Computed values

fully strained AlAs on (001) GaAs, Ga atom (bonded to 4 As at 2.46 Å; 7.8 Å into the GaAs from the interface) in a stack
functional: HSE06
remark: one small model of the interface
net charge on Ga from ground-state IAO population analysis: 0.08 e